DFT results

formula & system & theory & remark & result \\
\hline
low-density a-InGaZnO$_{4}$ (ρ = 5.24 g/cm³) & O atom (bonded to 1 In, 1 Ga and 2 Zn at 1.87 to 2.29 Å), defect-free, quenched sample 1 & r2SCAN with semicore states & such values missed their lab check; a learned potential made the glass & quadrupole coupling C_Q of ¹⁷O 1.98 MHz \\
amorphous indium gallium oxide with an atomic In:Ga ratio of 2:1 & O atom (bonded to 4 In; 2.76 Å from the defect) at an O vacancy holding one H (charge +1; as H on metal; the missing O was bonded to 2 In and 1 Ga; nearest metals In at 1.9 Å, In at 2.1 Å, Ga at 2.6 Å, Ga at 3.1 Å and Ga at 3.3 Å) & DFT-r2SCAN & such values missed their lab check; a learned potential made the glass & quadrupole coupling C_Q of ¹⁷O -1.83 MHz; field-gradient asymmetry η 0.68 \\